DFT results

* WS2, 5 layers, AbA CaC AcA CaC AcA stacking, site order: bottom to top, uppercase = anion: rev-vdW-DF2 (remark: not checked against measurements; this method probably binds layers somewhat too strongly) binding energy per pair of adjacent layers 22.79 meV/Å^2
* 4H-silicon carbide, complex formed by a Be atom occupying a Si lattice site and an O interstitial, 4H polytype, charge 0, on the Si site with 4 C at 1.89 to 1.90 Å, atom: C with 1 O at 1.58 Å and 3 Si at 1.86 to 2.00 Å, 1.6 Å from the defect: r2SCAN ground-state Bader charge of C -1.59 e, defect-induced change in the Bader charge on carbon 1.14 e